| Formula | System | Method | Remark | Energy relative to 0.667 rock-salt SrO + 0.333 rock-salt BaO [meV per formula unit] |
|---|---|---|---|---|
| coherent, periodic multilayer of rock-salt-type SrO and BaO with layers parallel to (001) | alternating 2 and 1 cation planes, zero stress | DFT (PBEsol) | not checked against measurements | 63.2 |